Ag11V6O26 (P-1); r²SCAN+U; formation enthalpy -1.23 eV atom⁻¹